Calculated properties

compound & space group & case & functional & remark & result \\
\hline
gas-phase dissociative electron attachment e⁻ + Mg(NH2)(OiPr) → Mg(OiPr) + NH2⁻ & - & - & ωB97M-V//ωB97X-D3(BJ) & not checked against measurements & E$_{th}$ (thermochemical, 0 K) 2.95 eV \\
reaction TaBr* → Ta* + Br* on N-terminated ε-TaN(10-11) & - & - & optB88-vdW//rev-vdW-DF2 & this method puts whole depositions too far uphill & reaction energy with each species adsorbed separately 0.40 eV \\
substitutional Ni atom in the topmost atomic layer of the stepped Mo(321) surface & - & - & rev-vdW-DF2 & this method missed its lab check on pure metals & substitutional defect formation energy E$_f$ (μ_Ni from ferromagnetic bulk Ni, μ_Mo from bulk Mo) -0.42 eV; E$_{segr}$ from a like site at 4.0 Å depth to this site (negative if exothermic) -1.24 eV \\
gaseous SiCl3(dmae) & - & name: trichloro(2-dimethylaminoethoxy)silane & ωB97X-D3(BJ) & - & Hirshfeld charge of the silicon atom 0.40 e; algebraically smallest Hirshfeld charge of an individual chlorine atom -0.12 e; most positive Hirshfeld charge on a single Cl atom -0.10 e; Hirshfeld charge on the 2-dimethylaminoethoxo ligand -0.08 e \\
InGaZnO$_4$ & No. 10 & V$_{\mathrm{Zn}}$-Al$_{\mathrm{Ga}}$ pair, Ga and Zn ordered in rows, charge -1, spin 1/2, about C1 symmetry, nucleus: In with 6 O at 2.10 to 2.26 Å, 4.64 Å from the atom with the most spin & r2SCAN on HSE06 geometries & this charge is never the stable one & C$_Q$(¹¹⁵In) 206 MHz; atomic spin population (Voronoi partitioning) 0.000 electrons \\
β-phase Si$_3$N$_4$(0001) with 6.0 OH and 6.0 NH per square nanometre and N$_2$O adsorbed on it & - & associative (non-dissociative) adsorption at 0.67 nm⁻² & r2SCAN+rVV10 & the surface is metastable, as it has a lower form & shortest nonbonded O···H distance between adsorbate O and surface H 2.42 angstrom; maximum adsorption-induced N–O bond length change 0.004 angstrom; largest adsorption-induced change in N-N bond length -0.003 angstrom \\
NiAl & No. 221 & freestanding 0.72-nm-thick (100)-oriented thin film, 5 atomic layers thick, Al-terminated top and bottom, top side covered with 6.1 ordered H adatoms per nm², current in the [010] direction at 300 K & PBEsol on rescaled r2SCAN geometries & not checked against measurements & conductance per unit width in the ballistic limit (Fermi energy shifted by -0.2 eV) 7.40 G₀/nm; conductance per unit width in the ballistic limit (Fermi energy shifted by -0.1 eV) 7.11 G₀/nm; conductance per unit width in the ballistic limit (Fermi energy shifted by +0.1 eV) 8.11 G₀/nm; conductance per unit width in the ballistic limit (Fermi energy shifted by +0.2 eV) 7.98 G₀/nm \\
amorphous 3:1:1 indium-gallium-zinc oxide & - & O atom (bonded to 2 In and 2 Ga; to 2 In and 1 Ga without the defect; 3.57 Å from the defect) at interstitial H (charge -1; as H on metal; nearest metals Ga at 1.7 Å, In at 1.8 Å, Zn at 2.7 Å, In at 3.2 Å and In at 3.3 Å) & DFT (r2SCAN) & such values missed their lab check; a learned potential made the glass; usually not the lowest form at this charge & oxygen-17 quadrupolar coupling C_Q 2.54 MHz; EFG asymmetry parameter η 0.86 \\
a free-standing (001) film of 6 cation layers cut from polar orthorhombic (Pca21) HfO2 & - & polar axis c, 1×2 cell, with 2 × (OH⁻ added on the positive face and H⁺ added on the negative face), doped with 1 Y for Hf and 1 interstitial H per 52 Å² cell, dopants in the middle layers & r2SCAN+rVV10 & not checked against measurements; includes a lasting rearrangement of the host & site-averaged yttrium effective coordination number 7.6; average Y bond length 2.318 angstrom; average Bader effective charge of Y 2.25 e; shortest Y–H distance 3.08 angstrom; mean change in the vectors of bonds distant from the dopant sites 0.13 angstrom \\
gaseous Al(OH)2⁻ & - & singlet, anion of: dihydroxoaluminium & ωB97X-D3(BJ) & - & Hirshfeld charge of the aluminum atom -0.21 e; minimum q$_{Hirshfeld}$ among the OH ligands -0.41 e; maximum Hirshfeld charge among the hydroxo ligands -0.39 e \\
amorphous 2:1:3 indium-gallium-zinc oxide & - & O atom (bonded to 2 In and 2 Zn at 2.04 to 2.15 Å), melt-quench model no. 2, without defects & DFT (r2SCAN) & such values missed their lab check; a learned potential made the glass & oxygen-17 quadrupolar coupling C_Q -2.79 MHz; EFG asymmetry parameter η 0.33 \\
O at an interstitial site in amorphous In-Ga-Zn oxide (In:Ga:Zn = 1:1:4 at. ratio) & - & at a site where it rests at charge 0 as a peroxide ion, with O bonded to Zn at 2.09 Å, Zn at 2.48 Å, In at 2.58 Å, and O bonded to Zn at 2.07 Å, In at 2.20 Å, In at 2.23 Å & HISS & a learned potential made the glass; not checked against measurements, and a related check on crystals missed; a single hole may be bound too weakly; one site in one model & E$_{CBM}$ - E(1-/0) 1.29 eV; E$_{CBM}$ - E(2-/1-) 1.55 eV; E(1-/0) - E$_{VBM}$ 1.98 eV; E(2-/1-) - E$_{VBM}$ 1.73 eV \\
H at an interstitial site in amorphous In-Ga-Zn oxide (In:Ga:Zn = 10:1:1 at. ratio) & - & in charge state +1, bonded as H–O(Zn)(In)2 with O–Zn 2.08 Å and O–In 2.18, 2.35 Å, next O 1.95 Å from H & DFT (r2SCAN) & a learned potential made the glass; this method's wavenumbers just missed their lab check & calculated harmonic O-H stretch frequency 3382 cm-1; O–H bond length 0.985 angstrom; net atomic charge of H from Bader analysis 0.61 e \\
N$_2$H$_4$(ads) → 2 NH$_2$(ads) on Ir(111) with 13.6 preadsorbed F atoms per nm² & - & in-plane cell area 1.03 nm² & RPBE//rev-vdW-DF2 & any barrier to entering the layer is left out; no saddle, and the path may rise further & highest energy on the proposed pathway, relative to the vapour-phase reactant -2.23 eV \\
amorphous oxide of Ga and Zn in the atomic ratio 2:1 & - & Ga atom (bonded to 5 O; to 4 O without the defect; 3.61 Å from the defect) at interstitial H (charge -1; as H on metal; nearest metals Zn at 1.7 Å, Zn at 1.8 Å, Zn at 1.9 Å, Ga at 3.1 Å and Ga at 3.5 Å) & LAK on r2SCAN geometries & such values missed their lab check; a learned potential made the glass; usually not the lowest form at this charge; includes a lasting rearrangement of the glass; the sign means little, as η is near 1 & quadrupole interaction constant C_Q of the ⁷¹Ga nucleus 15.6 MHz \\
SiHFI + Br⁺ dissociation channel of isolated SiHFBrI⁺ & - & - & ωB97M-V//ωB97X-D3(BJ) & not checked against measurements & fragmentation energy at 0 K 5.82 eV \\